r²SCAN+rVV10 run on C2H4 on the bare nickel (111) surface, adsorbed without dissociation, 1.20/nm² finished: shortest bond from adsorbate C to surface Ni = 1.96 angstrom, largest C-C bond length change, adsorbed minus free molecule = 0.116 angstrom, maximum change in C–H bond length upon adsorption = 0.033 angstrom